Calculated properties

The reaction Si-O + HF → Si-F + H-O of one molecule with one Si-O bond in fluorinated silicate glass (SiOF) containing 7 at.% F (Si$_{36}$F$_8$O$_{68}$ cell) (attack at the Si of one SiO4 unit, 1.63 Å bond picked for low final-state energy, leaving O shared by 2 Si with a bridging angle of 123°) was studied in r2SCAN+rVV10 (remark: this method missed its lab check on reaction energies; the glass is a bond-switching model), where its free energy change of the reaction at 25 °C with every gaseous species at 1 bar equals -0.19 eV, its free energy change of the reaction at 400 °C with every gaseous species at 1 bar equals 0.36 eV and its free energy change of the reaction at 900 °C with every gaseous species at 1 bar equals 1.07 eV.

Within r2SCAN+rVV10, the reaction Si-CH3 + CH3OH → Si-OCH3 + CH4 of one molecule with one Si-CH3 bond in hydrogenated amorphous silicon carbon nitride (SiCN:H) with 39 at.% H (model composition Si$_{36}$N$_{22}$C$_{28}$H$_{54}$) (at one representative 1.87 Å Si–C bond, attacked Si coordinated by 1 H and 3 C, leaving C by 3 H and 1 Si at 105°, 113° and 114° to that bond) (remark: this method missed its lab check on reaction energies; the glass is a bond-switching model) is found to have a ΔG$_{rxn}$ (25 °C, gas-phase byproduct, each gas at 1 bar) of -1.25 eV, a ΔG$_{rxn}$ (400 °C, gas-phase byproduct, each gas at 1 bar) of -1.17 eV and a ΔG$_{rxn}$ (900 °C, gas-phase byproduct, each gas at 1 bar) of -1.04 eV.

The reaction B-N + H2 → B-H + H-N of one molecule with one B-N bond in amorphous SiBCN (hydrogen content 8 at.%, cell composition Si$_{28}$B$_{24}$N$_{54}$C$_8$H$_{10}$) (one scissile bond of 1.46 Å, chosen for a low-energy TS, B under attack linked to 1 N and 2 C, leaving-group N linked to 1 B and 2 Si at 98° and 130° to the scissile bond) was studied in r2SCAN+rVV10 (remark: this method missed its lab check on reaction energies; the glass is a bond-switching model; this glass's gap and easiest reactions may be those of defects; the attacked bond doesn't fully break), where its free energy change of the reaction at 25 °C with every gaseous species at 1 bar equals -0.02 eV, its free energy change of the reaction at 400 °C with every gaseous species at 1 bar equals 0.49 eV and its free energy change of the reaction at 900 °C with every gaseous species at 1 bar equals 1.20 eV.

Within r2SCAN+rVV10, the reaction P=O + H2O → P(OH)-OH of one molecule with one P=O bond in P2O5-SiO2 glass with an atomic ratio Si:P of 8:1 (model composition Si$_{32}$P$_4$O$_{74}$) (one site chosen for a low-lying TS, bond length 1.45 Å, attacked P neighbors: 4 O, double-bond O neighbors: 1 P) (remark: this method missed its lab check on reaction energies; the glass is a bond-switching model) is found to have a free energy change of the reaction at 25 °C with every gaseous species at 1 bar of 0.41 eV, a free energy change of the reaction at 400 °C with every gaseous species at 1 bar of 1.02 eV and a free energy change of the reaction at 900 °C with every gaseous species at 1 bar of 1.79 eV.

Within r2SCAN+rVV10, the reaction P=O + H2O → P(OH)-OH of one molecule with one P=O bond in borophosphosilicate glass with three B and two P to 14 Si (modelled as Si28B6P4O75) (at one 1.46 Å bond picked for a low product, with the attacked P bonded to 4 O, and the double bond's O to 1 P) (remark: this method missed its lab check on reaction energies; the glass is a bond-switching model; other bonds change too) is found to have a free energy change of the reaction at 25 °C with every gaseous species at 1 bar of -0.23 eV, a free energy change of the reaction at 400 °C with every gaseous species at 1 bar of 0.45 eV and a free energy change of the reaction at 900 °C with every gaseous species at 1 bar of 1.34 eV.

Within r2SCAN+rVV10, the reaction Si-H + NH3 → Si-NH2 + H2 of one molecule with one Si-H bond in hydrogenated amorphous silicon-carbon alloy (a-SiC:H) with 42 at.% H (model composition Si$_{40}$C$_{44}$H$_{60}$) (at one 1.49 Å bond picked as typical, with the attacked Si bonded to 1 H, 2 C and 1 Si, and the leaving H to 1 Si) (remark: this method missed its lab check on reaction energies; the glass is a bond-switching model) is found to have a ΔG$_{rxn}$ (25 °C, gas-phase byproduct, each gas at 1 bar) of -0.21 eV, a ΔG$_{rxn}$ (400 °C, gas-phase byproduct, each gas at 1 bar) of -0.09 eV and a ΔG$_{rxn}$ (900 °C, gas-phase byproduct, each gas at 1 bar) of 0.01 eV.

The reaction Si-O + HBr → Si-Br + H-O of one molecule with one Si-O bond in OSG network (SiCOH) of composition Si$_{32}$C$_{16}$O$_{48}$H$_{32}$ whose bridging units are 25% CH$_2$ (for one representative 1.62 Å Si–O bond, attacked Si coordinated by 4 O, leaving O by 2 Si, Si–O–Si angle 136°) was studied in r2SCAN+rVV10 (remark: this method missed its lab check on reaction energies; the glass is a bond-switching model; the attacked bond doesn't fully break), where its free energy change of the reaction at 25 °C with every gaseous species at 1 bar equals 1.78 eV, its free energy change of the reaction at 400 °C with every gaseous species at 1 bar equals 2.38 eV and its free energy change of the reaction at 900 °C with every gaseous species at 1 bar equals 3.14 eV.

Within r2SCAN+rVV10, the reaction Zr-O + NH3 → Zr-NH2 + H-O of one molecule with one Zr-O bond in amorphous-phase ZrO$_2$ (one bond chosen as representative, 2.05 Å long, coordination 7 O at the attacked Zr and 3 Zr at the leaving O, angles to the bond at that O 98° and 140°) (remark: this method missed its lab check on reaction energies; a learned potential made the glass; other bonds change too; the search is unsure in glasses with a metal; the attacked bond doesn't fully break; includes a lasting rearrangement of the glass) is found to have a free energy change of the reaction at 25 °C with every gaseous species at 1 bar of 2.41 eV, a free energy change of the reaction at 400 °C with every gaseous species at 1 bar of 3.06 eV and a free energy change of the reaction at 900 °C with every gaseous species at 1 bar of 3.89 eV.

Within r2SCAN+rVV10, the reaction C=C + H2O → C(OH)-CH of one molecule with one C=C bond in hydrogenated amorphous carbon (a-C:H) with 36% H (modelled as C96H54) (at one 1.37 Å bond picked for a low product, with the attacked C bonded to 1 H and 2 C, and the double bond's other C to 3 C at angles of 108° and 127° to the bond) (remark: this method missed its lab check on reaction energies; the glass is a bond-switching model) is found to have a free energy change of the reaction at 25 °C with every gaseous species at 1 bar of -0.29 eV, a free energy change of the reaction at 400 °C with every gaseous species at 1 bar of 0.37 eV and a free energy change of the reaction at 900 °C with every gaseous species at 1 bar of 1.23 eV.

Within r2SCAN+rVV10, the reaction B-N + H2 → B-H + H-N of one molecule with one B-N bond in sp²-bonded a-BN (attack at B 3-fold coordinated by N, leaving N 3-fold coordinated by B at 105° and 135° to the reacting bond, one 1.51 Å bond chosen for low TS and product energies) (remark: this method missed its lab check on reaction energies; the glass is a bond-switching model) is found to have a free energy change of the reaction at 25 °C with every gaseous species at 1 bar of -1.95 eV, a free energy change of the reaction at 400 °C with every gaseous species at 1 bar of -1.46 eV and a free energy change of the reaction at 900 °C with every gaseous species at 1 bar of -0.79 eV.

The reaction Ge-O + H2 → Ge-H + H-O of one molecule with one Ge-O bond in amorphous-phase GeO$_2$ (for one representative 1.76 Å Ge–O bond, attacked Ge coordinated by 4 O, leaving O by 2 Ge, Ge–O–Ge angle 126°) was studied in r2SCAN+rVV10 (remark: this method missed its lab check on reaction energies; a learned potential made the glass; reducing the cations instead may be far more favourable), where its free energy change of the reaction at 25 °C with every gaseous species at 1 bar equals 1.02 eV, its free energy change of the reaction at 400 °C with every gaseous species at 1 bar equals 1.47 eV and its free energy change of the reaction at 900 °C with every gaseous species at 1 bar equals 2.08 eV.

The reaction Si-N + H2O → Si-OH + H-N of one molecule with one Si-N bond in amorphous-phase Si$_2$N$_2$O (single site selected for a low product, r(Si–N) = 1.87 Å, 1 O + 3 N on the attacked Si, 3 Si on the leaving N, angles to the bond 89°/153°) was studied in r2SCAN+rVV10 (remark: this method missed its lab check on reaction energies; a learned potential made the glass), where its free energy change of the reaction at 25 °C with every gaseous species at 1 bar equals -1.38 eV, its free energy change of the reaction at 400 °C with every gaseous species at 1 bar equals -0.73 eV and its free energy change of the reaction at 900 °C with every gaseous species at 1 bar equals 0.09 eV.

The reaction Si-CH3 + CH3OH → Si-OCH3 + CH4 of one molecule with one Si-CH3 bond in Si$_{27}$C$_{18}$O$_{45}$H$_{54}$ model of organosilicate glass (SiCOH) with a methyl-to-silicon ratio of 2:3 (one representative site, d(Si–C) = 1.85 Å, attacked Si bound to 3 O + 1 C, leaving C to 3 H + 1 Si, ∠Si–C–X = 111°, 111°, 111°) was studied in r2SCAN+rVV10 (remark: this method missed its lab check on reaction energies; the glass is a bond-switching model), where its ΔG$_{rxn}$ (25 °C, gas-phase byproduct, each gas at 1 bar) equals -1.19 eV, its ΔG$_{rxn}$ (400 °C, gas-phase byproduct, each gas at 1 bar) equals -1.10 eV and its ΔG$_{rxn}$ (900 °C, gas-phase byproduct, each gas at 1 bar) equals -0.96 eV.

Within r2SCAN+rVV10, the reaction Ga-O + H2O → Ga-OH + H-O of one molecule with one Ga-O bond in amorphous-phase Ga$_2$O$_3$ (one bond chosen as representative, 1.84 Å long, coordination 5 O at the attacked Ga and 3 Ga at the leaving O, angles to the bond at that O 99° and 129°) (remark: this method missed its lab check on reaction energies; a learned potential made the glass; other bonds change too; the search is unsure in glasses with a metal; the attacked bond doesn't fully break) is found to have a free energy change of the reaction at 25 °C with every gaseous species at 1 bar of 0.14 eV, a free energy change of the reaction at 400 °C with every gaseous species at 1 bar of 0.77 eV and a free energy change of the reaction at 900 °C with every gaseous species at 1 bar of 1.58 eV.

Within r2SCAN+rVV10, the reaction Al-N + HBr → Al-Br + H-N of one molecule with one Al-N bond in amorphous-phase AlN (at one 2.06 Å bond picked as typical, with the attacked Al bonded to 4 N, and the leaving N to 5 Al at angles of 90°, 96°, 110° and 154° to the bond) (remark: this method missed its lab check on reaction energies; a learned potential made the glass; other bonds change too; the search is unsure in glasses with a metal; the molecule falls apart with no barrier; the attacked bond doesn't fully break; includes a lasting rearrangement of the glass) is found to have a free energy change of the reaction at 25 °C with every gaseous species at 1 bar of 4.15 eV, a free energy change of the reaction at 400 °C with every gaseous species at 1 bar of 4.79 eV and a free energy change of the reaction at 900 °C with every gaseous species at 1 bar of 5.62 eV.

Within r2SCAN+rVV10, the reaction Si-O + H2O → Si-OH + H-O of one molecule with one Si-O bond in amorphous-phase Zn$_2$SiO$_4$ (one reaction site chosen for a low transition state: 1.6 Å bond, attacked Si 4-fold coordinated by O, leaving O linked to 1 Si and 1 Zn at 109° from the bond) (remark: this method missed its lab check on reaction energies; a learned potential made the glass; other bonds change too; the search is unsure in glasses with a metal) is found to have a free energy change of the reaction at 25 °C with every gaseous species at 1 bar of -0.24 eV, a free energy change of the reaction at 400 °C with every gaseous species at 1 bar of 0.39 eV and a free energy change of the reaction at 900 °C with every gaseous species at 1 bar of 1.18 eV.

The reaction Si-OH + NH3 → Si-NH2 + H2O of one molecule with one Si-OH bond in amorphous SiO$_2$ (OH/Si = 1/6, modeled as Si$_{36}$O$_{75}$H$_6$) (at a representative 1.61 Å Si–O bond, with the attacked Si coordinated by 4 O, and the leaving O by 1 H and 1 Si at 119° to that bond) was studied in r2SCAN+rVV10 (remark: this method missed its lab check on reaction energies; the glass is a bond-switching model), where its ΔG$_{rxn}$ (25 °C, gas-phase byproduct, each gas at 1 bar) equals 0.41 eV, its ΔG$_{rxn}$ (400 °C, gas-phase byproduct, each gas at 1 bar) equals 0.38 eV and its ΔG$_{rxn}$ (900 °C, gas-phase byproduct, each gas at 1 bar) equals 0.33 eV.

Within r2SCAN+rVV10, the reaction Si-H + CH3OH → Si-OCH3 + H2 of one molecule with one Si-H bond in Si$_{44}$N$_{62}$H$_{26}$ model of a-SiN:H with 20% hydrogen content (one representative scissile bond of 1.48 Å, first coordination shells: 1 H and 3 N around the attacked Si, 1 Si around the leaving H) (remark: this method missed its lab check on reaction energies; the glass is a bond-switching model) is found to have a ΔG$_{rxn}$ (25 °C, gas-phase byproduct, each gas at 1 bar) of -0.54 eV, a ΔG$_{rxn}$ (400 °C, gas-phase byproduct, each gas at 1 bar) of -0.29 eV and a ΔG$_{rxn}$ (900 °C, gas-phase byproduct, each gas at 1 bar) of -0.01 eV.

The reaction Si-Si + H2O → Si-OH + H-Si of one molecule with one Si-Si bond in Si-rich a-SiN:H with 13 at.% H (Si$_{52}$N$_{56}$H$_{16}$ model) (cleaving one typical 2.34 Å bond, attacked Si center with 3 N and 1 Si ligands, leaving Si with 2 N and 2 Si, angles to the bond at the leaving atom 98°, 118° and 121°) was studied in r2SCAN+rVV10 (remark: this method missed its lab check on reaction energies; the glass is a bond-switching model), where its free energy change of the reaction at 25 °C with every gaseous species at 1 bar equals 0.70 eV, its free energy change of the reaction at 400 °C with every gaseous species at 1 bar equals 1.34 eV and its free energy change of the reaction at 900 °C with every gaseous species at 1 bar equals 2.15 eV.

Within r2SCAN+rVV10, the reaction Si-CH3 + HF → Si-F + CH4 of one molecule with one Si-CH3 bond in amorphous carbon-doped silicon oxide (SiCOH) with a methyl/Si molar ratio of unity (represented by Si$_{22}$C$_{22}$O$_{33}$H$_{66}$) (for one 1.86 Å Si–C bond selected for low transition-state energy, attacked Si coordinated by 2 O and 2 C, leaving C by 3 H and 1 Si, at 110°, 111° and 112° to the breaking bond) (remark: this method missed its lab check on reaction energies; the glass is a bond-switching model) is found to have a ΔG$_{rxn}$ (25 °C, gas-phase byproduct, each gas at 1 bar) of -1.64 eV, a ΔG$_{rxn}$ (400 °C, gas-phase byproduct, each gas at 1 bar) of -1.61 eV and a ΔG$_{rxn}$ (900 °C, gas-phase byproduct, each gas at 1 bar) of -1.54 eV.

The reaction Al-O + NH3 → Al-NH2 + H-O of one molecule with one Al-O bond in amorphous Al2O3 (at one 1.77 Å bond picked as typical, with the attacked Al bonded to 4 O, and the leaving O to 3 Al at angles of 115° and 118° to the bond) was studied in r2SCAN+rVV10 (remark: this method missed its lab check on reaction energies; a learned potential made the glass; other bonds change too; the search is unsure in glasses with a metal; the attacked bond doesn't fully break), where its free energy change of the reaction at 25 °C with every gaseous species at 1 bar equals 2.59 eV, its free energy change of the reaction at 400 °C with every gaseous species at 1 bar equals 3.28 eV and its free energy change of the reaction at 900 °C with every gaseous species at 1 bar equals 4.15 eV.

The reaction Zr-O + H2O → Zr-OH + H-O of one molecule with one Zr-O bond in amorphous-phase Zr$_2$Al$_2$O$_7$ (single typical site, bond length 2.28 Å, first shell of target Zr: 8 O, of leaving O: 2 Al and 2 Zr, angles to the bond at O: 99°, 102°, 135°) was studied in r2SCAN+rVV10 (remark: this method missed its lab check on reaction energies; a learned potential made the glass; other bonds change too; the search is unsure in glasses with a metal; the attacked bond doesn't fully break), where its free energy change of the reaction at 25 °C with every gaseous species at 1 bar equals 2.12 eV, its free energy change of the reaction at 400 °C with every gaseous species at 1 bar equals 2.82 eV and its free energy change of the reaction at 900 °C with every gaseous species at 1 bar equals 3.72 eV.

The reaction Si-O + HF → Si-F + H-O of one molecule with one Si-O bond in amorphous SiO2 (at one 1.63 Å bond picked as typical, with the attacked Si bonded to 4 O, and the leaving O to 2 Si at an angle of 128° to the bond) was studied in r2SCAN+rVV10 (remark: this method missed its lab check on reaction energies; a learned potential made the glass), where its free energy change of the reaction at 25 °C with every gaseous species at 1 bar equals 0.71 eV, its free energy change of the reaction at 400 °C with every gaseous species at 1 bar equals 1.28 eV and its free energy change of the reaction at 900 °C with every gaseous species at 1 bar equals 2.00 eV.

Within r2SCAN+rVV10, the reaction Si-C + H2O → Si-OH + H-C of one molecule with one Si-C bond in silicon oxycarbide (amorphous, 9 at% C, 0 at% H, model formula Si$_{42}$C$_{10}$O$_{64}$) (one representative site: d(Si–C) = 1.89 Å, attacked Si neighbors 2 O + 2 C, leaving C neighbors 4 Si, ∠Si–C–Si = 84°, 103°, 112° from this bond) (remark: this method missed its lab check on reaction energies; the glass is a bond-switching model) is found to have a free energy change of the reaction at 25 °C with every gaseous species at 1 bar of 0.31 eV, a free energy change of the reaction at 400 °C with every gaseous species at 1 bar of 1.00 eV and a free energy change of the reaction at 900 °C with every gaseous species at 1 bar of 1.88 eV.

Within r2SCAN+rVV10, the reaction Si-O + NH3 → Si-NH2 + H-O of one molecule with one Si-O bond in amorphous-phase MgSiO$_3$ (for one 1.65 Å Si–O bond chosen for a low-energy transition state, attacked Si bonded to 4 O, leaving O bonded to 1 Si and 2 Mg at 93° and 113° to that bond) (remark: this method missed its lab check on reaction energies; a learned potential made the glass; other bonds change too; the search is unsure in glasses with a metal) is found to have a free energy change of the reaction at 25 °C with every gaseous species at 1 bar of 0.95 eV, a free energy change of the reaction at 400 °C with every gaseous species at 1 bar of 1.59 eV and a free energy change of the reaction at 900 °C with every gaseous species at 1 bar of 2.39 eV.

Within r2SCAN+rVV10, the reaction Hf-O + HF → Hf-F + H-O of one molecule with one Hf-O bond in amorphous-phase Hf$_2$Si$_2$O$_5$N$_2$ (at one 1.89 Å bond picked as typical, with the attacked Hf bonded to 3 O and 2 N, and the leaving O to 1 Si and 1 Hf at an angle of 157° to the bond) (remark: this method missed its lab check on reaction energies; a learned potential made the glass; the search is unsure in glasses with a metal; the attacked bond doesn't fully break) is found to have a free energy change of the reaction at 25 °C with every gaseous species at 1 bar of 0.15 eV, a free energy change of the reaction at 400 °C with every gaseous species at 1 bar of 0.71 eV and a free energy change of the reaction at 900 °C with every gaseous species at 1 bar of 1.42 eV.

The reaction Si-O + H2O → Si-OH + H-O of one molecule with one Si-O bond in amorphous-phase HfSiO$_4$ (for one representative 1.62 Å Si–O bond, attacked Si coordinated by 4 O, leaving O by 2 Si, Si–O–Si angle 133°) was studied in r2SCAN+rVV10 (remark: this method missed its lab check on reaction energies; a learned potential made the glass; other bonds change too; the search is unsure in glasses with a metal), where its free energy change of the reaction at 25 °C with every gaseous species at 1 bar equals 0.79 eV, its free energy change of the reaction at 400 °C with every gaseous species at 1 bar equals 1.39 eV and its free energy change of the reaction at 900 °C with every gaseous species at 1 bar equals 2.15 eV.

The reaction Si-O + H2O → Si-OH + H-O of one molecule with one Si-O bond in amorphous-phase Y$_2$Si$_2$O$_7$ (attack at Si with 4 O nearest neighbors, breaking a typical 1.66 Å bond to O, which has 1 Si and 2 Y neighbors and bond angles of 99° and 126° with that bond) was studied in r2SCAN+rVV10 (remark: this method missed its lab check on reaction energies; a learned potential made the glass; other bonds change too; the search is unsure in glasses with a metal), where its free energy change of the reaction at 25 °C with every gaseous species at 1 bar equals 1.21 eV, its free energy change of the reaction at 400 °C with every gaseous species at 1 bar equals 1.86 eV and its free energy change of the reaction at 900 °C with every gaseous species at 1 bar equals 2.69 eV.

The reaction La-O + NH3 → La-NH2 + H-O of one molecule with one La-O bond in amorphous LaAlO3 (at one 2.79 Å bond picked for a low transition state, with the attacked La bonded to 6 O, and the leaving O to 4 La at angles of 87°, 127° and 130° to the bond) was studied in r2SCAN+rVV10 (remark: this method missed its lab check on reaction energies; a learned potential made the glass; other bonds change too; the search is unsure in glasses with a metal; the attacked bond doesn't fully break), where its free energy change of the reaction at 25 °C with every gaseous species at 1 bar equals 0.06 eV, its free energy change of the reaction at 400 °C with every gaseous species at 1 bar equals 0.73 eV and its free energy change of the reaction at 900 °C with every gaseous species at 1 bar equals 1.58 eV.

The reaction Nb-O + H2O → Nb-OH + H-O of one molecule with one Nb-O bond in amorphous-phase Nb$_2$O$_5$ (breaking one 1.86 Å bond picked so that both TS and product lie low in energy, where the target Nb has 5 bonds to O and the outgoing O has 2 to Nb meeting at 110°) was studied in r2SCAN+rVV10 (remark: this method missed its lab check on reaction energies; a learned potential made the glass; other bonds change too; the search is unsure in glasses with a metal; the attacked bond doesn't fully break; counted from a lower form of the glass), where its free energy change of the reaction at 25 °C with every gaseous species at 1 bar equals -0.85 eV, its free energy change of the reaction at 400 °C with every gaseous species at 1 bar equals -0.24 eV and its free energy change of the reaction at 900 °C with every gaseous species at 1 bar equals 0.53 eV.

The reaction In-O + HF → In-F + H-O of one molecule with one In-O bond in amorphous-phase In$_2$O$_3$ (for a single typical 2.18 Å bond, target In 6-fold coordinated by O, leaving O 4-fold by In at 102°, 104° and 128° to the bond) was studied in r2SCAN+rVV10 (remark: this method missed its lab check on reaction energies; a learned potential made the glass; other bonds change too; the search is unsure in glasses with a metal; the molecule falls apart with no barrier), where its free energy change of the reaction at 25 °C with every gaseous species at 1 bar equals 0.44 eV, its free energy change of the reaction at 400 °C with every gaseous species at 1 bar equals 1.03 eV and its free energy change of the reaction at 900 °C with every gaseous species at 1 bar equals 1.79 eV.

Within r2SCAN+rVV10, the reaction Ta-O + NH3 → Ta-NH2 + H-O of one molecule with one Ta-O bond in amorphous-phase Ta$_2$O$_5$ (local geometry of one site selected for a low transition state: Ta–O 2.04 Å, Ta–O–Ta 110°, 6 O nearest neighbours at the attacked Ta, 2 Ta at the leaving O) (remark: this method missed its lab check on reaction energies; a learned potential made the glass; other bonds change too; the search is unsure in glasses with a metal; the attacked bond doesn't fully break) is found to have a free energy change of the reaction at 25 °C with every gaseous species at 1 bar of 0.46 eV, a free energy change of the reaction at 400 °C with every gaseous species at 1 bar of 1.07 eV and a free energy change of the reaction at 900 °C with every gaseous species at 1 bar of 1.83 eV.